When HCN adsorbed on Hf/N-terminated HfN(100) is calculated with detailed balance with unit sticking on optB88-vdW//rev-vdW-DF2 (remark: the same calculation in rev-vdW-DF2 missed its lab check on binding energies; the program warned about an electronic state), the lg(k_des/s⁻¹) at T = 200 °C is -3.5, the lg(k_des/s⁻¹) at T = 300 °C is 0.0 and the lg(k_des/s⁻¹) at T = 400 °C is 2.5.